Computed values

When rubidium chlorochromate [#14] is calculated with GW (G₀W₀@r2SCAN), the computed largest gap near EF is 5.818 eV and the computed HOMO-LUMO energy gap ΔEHL is 5.818 eV.
When Ti3Au5 [P4/mmm] is calculated with DFT-PBEsol, the magnetic moment is 0.06 μB per atom.
When BaAg2Al [#194] is calculated with MACE-MPA-0 (machine-learned potential) (remark: without LO-TO splitting), the ω_max(Γ) is 218 1/cm.
We ran OFR2 on indium at the strontium position (InSr) in BaSr2AlO4F [#140] (1 in 8) (remark: doubtful: it includes the strain energy of another functional's geometry) and found that its energy of substitution is 4.88 eV.